(001) Ti2Sb surface [I4/mmm, tetragonal], 14.8 Å slab by PBE → work function 3.5 eV
TaAsCl [R3m], sheet, 1 layer by rev-vdW-DF2 (remark: doubtful) → work function 5.1 eV
Fe, (110) film, about 14 Å thick by PBE → work function 4.8 eV
(010) B3N2P surface [Cm, monoclinic], 8.0 Å slab by LDA → work function 6.0 eV